Calculated properties

Task: estimate the r2SCAN meta-GGA result for Al3Zn5 in Cmmm.
Answer: mean Zn Bader volume 16.1 Å3 and mean Al Bader volume 13.5 Å3

Task: estimate the r2SCAN meta-GGA result for CuNi3 in P6_3/mmc.
Answer: net magnetization 0.43 μB/atom

Task: estimate the r2SCAN meta-GGA result for Au4InLa2Zn3 in P-4m2.
Answer: La 5d PDOS at EF (states/eV/La atom) 1.43, La 4f PDOS at EF (states/eV/La atom) 0.14, Au 5d PDOS at EF (states/eV/Au atom) 0.081, Zn 3d PDOS at EF (states/eV/Zn atom) 0.011, In 5s PDOS at EF (states/eV/In atom) 0.035 and In 5p PDOS at EF (states/eV/In atom) 0.83

Task: estimate the r2SCAN meta-GGA result for IrNiTi in P6_3/mmc.
Answer: real part ε1 of the complex permittivity for 633 nm light 12 and imaginary part of the dielectric function at 633 nm 25

Task: estimate the r2SCAN meta-GGA result for Cu6InO8 in Fm-3m.
Answer: Cu 3d PDOS at EF (states/eV/Cu atom) 0.16, In 5s PDOS at EF (states/eV/In atom) 0.00, In 5p PDOS at EF (states/eV/In atom) 0.014 and O 2p PDOS at EF (states/eV/O atom) 0.14

Task: estimate the r2SCAN meta-GGA result for Hf2Pt2Sr in I4/mmm.
Answer: Hf–Pt nearest-neighbor distance 2.69 Å and Sr–Pt nearest-neighbor distance 3.54 Å

Q: What does r2SCAN meta-GGA give for FPb3Sr5 in I4/mcm?
A: The average net Bader charge per Sr atom is 1.35 e, the average net Bader charge per Pb atom is -1.95 e and the average net Bader charge per F atom is -0.92 e.

Q: What does HSE06 hybrid DFT give for Br4La4O3 in Pmm2?
A: The calculated band gap Eg is 1.22 eV.

Q: What does r2SCAN meta-GGA give for CuF5Rb in P4/mmm?
A: The Cu–F nearest-neighbor distance is 1.76 Å and the Rb–F nearest-neighbor distance is 2.85 Å.

Task: estimate the r²SCAN+rVV10 shifted to the HSE06 gap result for Br6InSnTm in P312.
Answer: refractive index perpendicular to the c axis at 589 nm 2.23 and index of refraction for c-polarized light (589 nm) 2.17

Task: estimate the r2SCAN meta-GGA result for Na6P4Pb3S16 in R3m.
Answer: calculated Eg (direct) 2.69 eV and calculated energy gap including spin-orbit interaction 2.33 eV
In the lab, Na6P4Pb3S16 (α, trigonal) shows a band gap of 2.7 eV (approximate).

Task: estimate the r2SCAN meta-GGA result for In2CrNpO8 in Cmmm.
Answer: Cr–O nearest-neighbor distance 1.85 Å, Np–O nearest-neighbor distance 2.02 Å and In–O nearest-neighbor distance 2.13 Å

Q: What does r2SCAN meta-GGA give for Rh3Ta in R-3m?
A: The Ta–Rh nearest-neighbor distance is 2.69 Å and the smallest rhodium–rhodium separation d_min is 2.70 Å.

Q: What does r²SCAN+rVV10 give for CsNa2PSe4 in I-42m?
A: The in-plane (ab) hole effective mass is 2.2 m₀ and the hole effective mass along [001] is 2.0 m₀.

Q: What does r2SCAN meta-GGA give for Cu2Ti3Zn in P2/m?
A: The electronic DOS at the Fermi energy is 0.55 per eV per atom.

Task: estimate the r2SCAN meta-GGA result for ZrIrPdZn in F-43m.
Answer: average net Bader charge per Zr atom 1.78 e, average net Bader charge per Ir atom -1.43 e, average net Bader charge per Pd atom -0.70 e and average net Bader charge per Zn atom 0.35 e